First-principles data

1. ClF3 adsorbed on hydroxylated monoclinic ZrO2(-111), with 4.5 bridging OH per nm², coverage 0.75 per nm², intact: r2SCAN+rVV10 (remark: at best metastable, as a reacted form is lower in r2SCAN+rVV10) shortest F_ads–Zr_surf bond distance 2.15 Å, shortest Cl_ads–O_surf bond distance 1.91 Å, shortest H-bond distance r(H···F), surface O-H donor 1.78 Å, largest adsorption-induced change in Cl-F bond length 0.304 Å
2. monoclinic HfO2, Hf-site Mo (MoHf), spin-polarized, total moment 0 μB at charge state +2 and 1 μB at charge state +1: HSE06 hybrid DFT double donor level (+2/+1) above Ev 1.93 eV, double donor level (+2/+1) below Ec 3.79 eV
3. atomic H adsorbed on Mo(110) precovered with 1.7 (Cp) per nm², 1.75 nm² cell: RPBE//rev-vdW-DF2 (remark: the same calculation in rev-vdW-DF2 missed its lab check on clean surfaces; the clean surface's cell may differ in width) adsorption energy penalty vs. the clean surface (positive = weaker binding) 0.11 eV
4. cubic diamond (C), substitutional Re impurity (ReC): r2SCAN with HSE06 band edges (remark: not converged with the cell's size) ZPL for capture of a valence-band hole (initial charge state -1) 3.28 eV, lattice relaxation energy for hole capture by the -1 charge state 0.05 eV, emission FWHM at 300 K for hole capture in charge state -1 0.11 eV
5. beta-Si3N4 in P63/m, B on Si's site next to interstitial O, in its lowest form at each charge: HSE06 hybrid DFT (remark: not checked against measurements) minimum principal component of the elastic dipole tensor, charge state -1, Fermi level at the valence band maximum (positive for expansion) -12.7 eV, middle of the three eigenvalues of the elastic dipole P, charge state q = -1, Fermi level pinned at the VBM, P > 0 for expansion -6.6 eV, highest principal component of the elastic dipole tensor, P_max (charge state -1, Fermi level at the valence band maximum, positive for expansion of the host) -4.2 eV
6. amorphous SiO2 surface with an OH density of 4.1 nm⁻², reaction PH2(tBu) → C4H10P* + H* (by P-H scission, with the H going to the surface's O, opening one of the surface's Si-O bonds; PH2(tBu) = (tert-butyl)phosphine), lateral cell area 1.45 nm², under 10 Pa of gas: transition-state theory on optB88-vdW//r2SCAN+rVV10 (remark: r2SCAN+rVV10 missed its lab check on sticking probabilities; a lower path may exist; one patch of a glass that a learned potential made; the slab has a lower form; with estimated vibrations) Ea(from adsorbed state, 250 °C) in the Arrhenius rate law 2.51 eV, log10 of the surface reaction rate constant relative to the adsorbed state, k in s⁻¹, T = 250 °C -13.0, log kb (base 10, backward reaction, s⁻¹) at 250 °C 2.2, lg(rf / s⁻¹) per site, reverse reaction excluded, T = 250 °C -16.5
7. adsorbed cyclo-C(CH3)CH2CH2CH2CH on the (111) surface of platinum: detailed balance with unit sticking on optB88-vdW//rev-vdW-DF2 (remark: the same calculation in rev-vdW-DF2 missed its lab check on binding energies) common logarithm of the desorption rate coefficient k_des in s⁻¹ at 200 °C 1.8, common logarithm of the desorption rate coefficient k_des in s⁻¹ at 300 °C 4.7, common logarithm of the desorption rate coefficient k_des in s⁻¹ at 400 °C 6.7
8. InGaZnO4 (amorphous, quench rate = 3 K/ps), Zn atom (bonded to 5 O; 3.11 Å from the defect) at interstitial H (charge -1; as H on metal; nearest metals In at 1.9 Å, In at 2.0 Å, Ga at 2.7 Å, Ga at 2.8 Å and Zn at 3.0 Å): r2SCAN meta-GGA (remark: not checked against measurements; a learned potential made the glass; usually not the lowest form at this charge; without the cell's charged background, about 0.2 eV higher per unit of positive charge; with the core hole its sign may differ) initial-state Zn 1s core-level binding energy shift relative to the Zn average in the defect-free film 0.16 eV, initial-state ΔBE(Zn 1s) vs. the same atom without the defect 0.11 eV
9. trigonal Te, As in an interstitial position (As_{i}): DD-RSH-CAM d_min(As–Te), q = +1 2.57 Å, d_min(As–Te), q = 0 2.56 Å, d_min(As–Te), q = -1 2.56 Å
10. CoF3 in R-3c: RPBE//rev-vdW-DF2 (remark: not checked against measurements; open d shells are described poorly without a U) harmonic formation free energy at 200 °C relative to solid Co and gaseous F2 at 1 bar -1.254 eV atom⁻¹, harmonic formation free energy at 300 °C relative to solid Co and gaseous F2 at 1 bar -1.188 eV atom⁻¹, harmonic formation free energy at 400 °C relative to solid Co and gaseous F2 at 1 bar -1.124 eV atom⁻¹
11. single Ir adatom at an A-type step on Ir(111) with 50% Co in the edge row, at every other site: DFT (PBEsol) (remark: the same calculation in r2SCAN+rVV10 missed its lab check on metal adatoms; the added element's arrangement is assumed; one such structure, met by chance) atomic adsorption energy with respect to the isolated atom, once incorporated into or reconstructing the surface -8.383 eV
12. Si(001)–SiO2 interface model 3, O atom (bonded to 2 Si at 1.63 to 1.65 Å with an angle of 132°; 3.3 Å from the defect's centre; 1.7 Å into the amorphous SiO2 from the interface) at an O vacancy (charge 0; 0.4 Å into the Si from the interface) in a stack: r2SCAN ΔSCF on HSE06 geometries (remark: atoms' shifts narrowly missed their lab check; one small model of the interface) O 1s core-level shift relative to the same atom in the defect-free structure 0.03 eV
13. rock-salt MgO, vacancy-mediated Cl diffusion on the O sublattice, path: the lowest for long-range travel, charge +1: DD-r2SCAN (remark: not checked against measurements) migration barrier 4.97 eV
14. Mo(NH3)F3* dissociation to Mo(NH3)F2* and F* on the Mo/N termination of β-Mo2N(001): optB88-vdW//rev-vdW-DF2 (remark: the same calculation in rev-vdW-DF2 missed its lab check) activation energy (Ea) relative to the adsorbed reactant state 0.33 eV
15. rocksalt-structured GaN with substitutional Yb at a cation fraction of 25%, zero external stress, random alloy modelled by one Ga36Yb12N48 SQS: r2SCAN+rVV10 (remark: not checked against measurements) unit-cell dimension a 4.406 Å
16. H-capped Si0.5Ge0.5(100)-(2×1) (one H per dimer atom) after uptake of 4.9 HCl per nm², removal of one surface atom as GeH2(g), 1.23 nm² supercell: r2SCAN+rVV10 (remark: not checked against measurements; a rebuilt layer, which a real surface needn't reach; an upper bound; one random arrangement of the alloy) energy of removal at the most favourable site found, using surface ligands where any are needed 3.76 eV